First-principles data

1. ferroelectric o-phase (Pca21) ZrO2 (001) layer between two grounded Ti-terminated TiN (111) contacts, 8 cation planes thick, rock-salt TiN strained to fit the film, abrupt single-domain model, polarization counted from cubic fluorite, with 1/2 O removed and 1/2 F added for each outermost cation at its top interface, at the bottom electrode: LDA on r²SCAN+rVV10 geometries (remark: the same calculation in r2SCAN+rVV10 missed its lab check; a band edge is near the Fermi level in r2SCAN+rVV10, so carriers may spill into the film; electrons in the film probably pin an interface's barrier; includes any change in the interface's bonding) Φn(P away from electrode) − Φn(P toward electrode) 0.46 eV
2. protolytic ligand substitution of RuCl4(g) with (CH3)2NNH2(g) that produces Ru(CH3N(CH3)NH)Cl3(g) and releases HCl(g): transition-state theory with Eckart tunneling on PBE0-D3(BJ)//ωB97X-D3(BJ) (remark: the same calculation in ωB97M-V missed its lab check on rates; in ωB97M-V at 300 °C it's limited by collisions, so only an upper bound; a ground state's spin is unsure; overstated, as the saddle lies below the reactants) log10 of the bimolecular rate constant in cm³/(molecule·s) at 100 °C (high-pressure limit) -9.5, log10 of the bimolecular rate constant in cm³/(molecule·s) at 200 °C (high-pressure limit) -9.5, log10 of the bimolecular rate constant in cm³/(molecule·s) at 300 °C (high-pressure limit) -9.9, log10 of the bimolecular rate constant in cm³/(molecule·s) at 400 °C (high-pressure limit) -10.5
3. nickel monosilicide (NiSi) (space group Pnma, orthorhombic), substitutional antimony on the nickel site: r2SCAN (remark: not checked against measurements) heat of solution of antimony (references: bulk Sb and bulk Ni) 5.19 eV
4. Ge interstitial in a-Ta2O5, charge +1, Fermi level at mid-gap, mean over cells' lowest sites: r2SCAN (remark: not checked against measurements; a learned potential made the glass; charge or spin leaves the guest in some cells) solution energy referenced to bulk Ge 0.77 eV, solution energy relative to an isolated Ge atom -3.11 eV
5. amorphous 1:1:4 indium-gallium-zinc oxide, O atom (bonded to 1 In and 3 Zn at 1.91 to 2.16 Å), defect-free, quenched sample 5: HSE06 on r²SCAN geometries (remark: such values missed their lab check; a learned potential made the glass) ¹⁷O quadrupolar coupling constant C_Q -3.08 MHz
6. β-Ga2O3 (space group C2/m), C on O's site next to a vacancy of O, charge -1, spin 1/2, on the O site with 3 Ga at a mean 1.91 Å and the O site with 4 Ga at a mean 2.01 Å, about Cs symmetry, nucleus: O with 3 Ga at 1.84 to 1.94 Å, 3.27 Å from the atom with the most spin, mean of 2 alike: HSE06 (remark: this charge is never the stable one) isotropic hyperfine parameter a for ¹⁷O -11.8 MHz, anisotropic ¹⁷O hyperfine coupling constant b (A∥ = a + 2b) -2.02 MHz, CQ(¹⁷O) 5.00 MHz, EFG asymmetry parameter η 0.37, N↑ − N↓ in the atom's Voronoi cell 0.023 electrons, s-orbital spin population in the atom's PAW sphere 0.001 electrons
7. otherwise clean Ge(001)-2×1, reaction CH3* + H* → CH4(g) (recombinative desorption) at facing atoms of two dimer rows (Ge-CH3 and Ge-H), 2.56 nm² cell: r²SCAN+rVV10 (remark: this method missed its lab check on barriers) forward reaction barrier, Ea,fwd 1.98 eV, reverse barrier from the adsorbed products 1.62 eV
8. BI* dissociation to B* and I* on the Mo(111) surface: harmonic transition-state theory on RPBE//rev-vdW-DF2 (remark: no saddle, as the path falls straight to the products; a reactant or product has no intact minimum) log10 of the reverse reaction rate per site in s⁻¹ at unit coverages and 300 °C -34.6
9. Al2O3 on Al0.25Ga0.75N(0001), Al atom (bonded to 4 N at 1.89 to 1.92 Å; 3.7 Å from the defect's centre; 4.1 Å into the Al0.25Ga0.75N from the interface at the N face (000-1) of Al0.25Ga0.75N) at interstitial H (charge +1; 5.4 Å into the Al0.25Ga0.75N from the interface at the N face (000-1) of Al0.25Ga0.75N) in a stack: r²SCAN ΔSCF on HSE06 geometries (remark: atoms' shifts narrowly missed their lab check; one small model of the interface; the glass has partly ordered; the frozen core made Al's shifts 12% off in test molecules) Al 2p CLS vs. the mean BE in the defect-free Al0.25Ga0.75N interior 0.44 eV
10. amorphous W48N12O40 (a-W48N12O40), melt-quenched, atoms at rest: LDA + Kubo-Greenwood on PBEsol geometries (remark: the same calculation in r2SCAN missed its lab check on glasses; the true value may be far higher, owing to localization; a learned potential made the glass) residual (temperature-independent) part of the resistivity 404 micro-ohm cm
11. N:HfO2 (antipolar Pbca, N on 3.12% of anion sites, compensating V_O on 1.56% of O sites), clamped to the polar phase's (001) plane at 0% biaxial strain, in its own lowest orientation, Hf32O61N2 cell: LDA (remark: not checked against measurements) short lattice constant of the pseudocubic cell 4.980 angstrom, intermediate pseudocubic lattice parameter 5.011 angstrom, longest pseudocubic lattice constant 5.178 angstrom
12. ScAl (space group Pm-3m, cubic), vanadium diffusion by exchange with a vacancy, on Al's site, paired with a vacancy of Al, rich limits set by the pure elements or spontaneous vacancies, ignoring other compounds: PBEsol on r²SCAN geometries (remark: the same calculation in r2SCAN missed its lab check; the whole cell distorts, so it may depend on the cell's size; an upper bound; diffusion in real samples may be far faster) activation energy of diffusion with equilibrium vacancies, Sc-rich 3.39 eV, activation energy of diffusion with equilibrium vacancies, Al-rich 4.32 eV
13. Bi on Ta's site in amorphous Ta4N5, mean over sites: r2SCAN (remark: not checked against measurements; a learned potential made the glass) substitutional formation energy referenced to bulk Bi and bulk Ta 4.36 eV
14. magnesium at a Σ = 19 (331)[1-10] symmetrical tilt boundary in an fcc aluminum bicrystal, one solute atom per 0.87 nm²: r2SCAN (remark: not checked against measurements) E_seg^FS (substitutional site in bulk Al → most stable site on either fracture surface, negative = bound) -0.52 eV
15. ordered Hf0.5Zr0.5O2 (space group Pc, monoclinic), substitutional manganese on the hafnium site, polar orthorhombic phase, Hf and Zr in alternate (001) planes, charge -1, spin 2, about C1 symmetry, nucleus: Zr with 7 O at 2.04 to 2.25 Å, 3.37 Å from the atom with the most spin: PBEsol on HSE06 geometries (remark: not checked against measurements) e²qQ/h (⁹¹Zr) -22.7 MHz
16. amorphous GaZnO_x (Ga/Zn = 2/1), Ga atom (bonded to 4 O; 3.83 Å from the defect) at interstitial H (charge -1; as a hydroxyl; nearest metals Ga at 2.4 Å, Zn at 2.5 Å, Zn at 2.6 Å, Zn at 2.6 Å and Ga at 2.7 Å): HSE06 on r²SCAN geometries (remark: such values missed their lab check; a learned potential made the glass; metals trap two of the electrons; includes a lasting rearrangement of the glass) ⁷¹Ga quadrupole coupling C_Q (eQV_zz/h) 18.7 MHz
17. amorphous 4:2:3 indium-gallium-zinc oxide, Ga atom (neighbours O at 1.91, 1.93, 1.98, 2.00 and 2.13 Å; H at 1.73 Å; nearest metal Ga at 2.72 Å; 1.73 Å from the defect) at an O vacancy with one H 2.8 Å away (charge -1; as H on metal; the missing O was bonded to 3 In; the metals nearest to the vacant site are In at 1.9 Å, In at 2.0 Å, In at 2.5 Å, In at 3.1 Å and In at 3.2 Å): HSE06 on r²SCAN geometries (remark: such values missed their lab check; a learned potential made the glass; metals trap two of the electrons, and in HSE06 such forms are almost never as stable as charge +1) ⁷¹Ga quadrupole coupling C_Q (eQV_zz/h) -15.9 MHz, EFG asymmetry parameter η 0.35
18. decomposition of N2H4* into NH2NH* and H* over Rh(111) with MeCp preadsorbed at 1.9 × 10¹⁴ cm⁻², 1.57 nm² cell: harmonic transition-state theory on rev-vdW-DF2 (remark: this method missed its lab check on clean surfaces' barriers) log10 of the forward rate coefficient in s⁻¹ at 200 °C 6.4, log10 of the forward rate coefficient in s⁻¹ at 300 °C 7.4, log10 of the forward rate coefficient in s⁻¹ at 400 °C 8.1, log10 of the reverse reaction rate per site in s⁻¹ at unit coverages and 300 °C 3.9
19. amorphous In2O3, In atom (bonded to 6 O; 3.47 Å from the defect) at an O vacancy holding one H (charge +1; as H on metal; the missing O was bonded to 4 In; nearest metals In at 2.0 Å, In at 2.1 Å, In at 2.2 Å, In at 2.9 Å and In at 3.5 Å): r2SCAN (remark: not checked against measurements; a learned potential made the glass; without the cell's charged background, about 0.2 eV higher per unit of positive charge; with the core hole its sign may differ) initial-state chemical shift of the In 1s binding energy from its mean in the defect-free film 0.03 eV, In 1s BE shift (initial state only, same atom, defective minus pristine) 0.18 eV
20. OH-terminated a-SiO2, reconstructed, then dosed with HCl at 1.4 nm⁻², recoil ejection of H2O from the surface, kick along the outward normal to the group H2O as a whole, which has no covalent bonds to the surface and whose O lies 2.30 Å below the highest atom, 1.45 nm² cell at 0 K, one trajectory after a recoil of 1.096 eV: r²SCAN molecular dynamics (remark: may be off, as the trajectory didn't conserve energy well; a learned potential made the glass) magnetic moment summed over the atomic spheres of the H2O at 16.3 fs 0.00 Bohr magnetons, magnetic moment summed over the atomic spheres of the H2O at 31.3 fs 0.00 Bohr magnetons, magnetic moment summed over the atomic spheres of the H2O at 47.8 fs 0.00 Bohr magnetons, magnetic moment summed over the atomic spheres of the H2O at 65.09 fs 0.00 Bohr magnetons, magnetic moment summed over the atomic spheres of the H2O at 83.91 fs 0.00 Bohr magnetons, magnetic moment summed over the atomic spheres of the H2O at 104.91 fs 0.00 Bohr magnetons
21. gas-phase dissociation SbH(tBu)2 → Sb(tBu)2 + H: B2GP-PLYP-D3(BJ)//ωB97X-D3(BJ) (remark: not checked against measurements) bond dissociation energy at 0 K 2.76 eV
22. titanium trialuminide (Al3Ti) (space group I4/mmm, tetragonal), suspended 1.29 nm diameter [100]-oriented nanowire, D022 structure, 32 atoms per repeat, as Al24Ti8, 300 K, current along the wire: PBEsol on rescaled r²SCAN geometries (remark: not checked against measurements) G_ball 6.10 G₀, Sharvin conductance per unit cross section GSh/A 0.362 ×10¹⁵ S/m², ballistic conductance per unit area relative to bulk 0.659, conductivity ratio σ/σ_bulk assuming equal, constant relaxation times 0.256, G↑/(G↑ + G↓) in the ballistic limit (↑ = majority spin) 56 %
23. α-aluminum(III) oxide, tantalum interstitial, net spin 2 μB at charge +1 and 1 μB at charge 0: r2SCAN (remark: such barriers missed their lab check, and real ones can be far lower) classical e⁻ capture barrier (CCD curve crossing, q_initial = +1) 0.06 eV, Eb (Marcus), electron capture, q = +1 0.04 eV
24. interstitial H in amorphous In-Si-Zn oxide (In:Si:Zn = 3:1:2), charge -1, with H bonded to In at 1.79 Å, In at 2.35 Å, and 2.67 Å from the nearest O: r2SCAN (remark: a learned potential made the glass; this method's wavenumbers just missed their lab check) highest H vibrational frequency in the harmonic approximation 1550 cm-1, Bader charge of H -0.41 e